At the r2SCAN meta-GGA level, Ba$_{4}$Pt$_{9}$In$_{13}$ (P-6m2) shows a V/N of 23.5 A^3/atom.

According to r2SCAN+rVV10 shifted to the HSE06 gap, Cs$_{2}$Li$_{2}$GeCl$_{6}$ (C2/m) has a refractive index n (λ → ∞) of 1.77, a high-frequency dielectric constant of 3.12, a refractive index n (λ = 589 nm) of 1.81, a double refraction at long wavelengths of 0.031, a Δn at 589 nm of 0.036 and an Abbe number (ν$_{d}$) of 26.

At the r2SCAN meta-GGA level, Ba$_{2}$Pt$_{3}$InGa$_{4}$ (P-4m2) shows a reflectance (λ = 450 nm) of 48 %, a reflectance (λ = 550 nm) of 61 %, a reflectance (λ = 633 nm) of 58 % and a reflectance (λ = 650 nm) of 60 %.

According to r2SCAN meta-GGA, MoCr2 (Fd-3m) has a bulk modulus K of 273 GPa.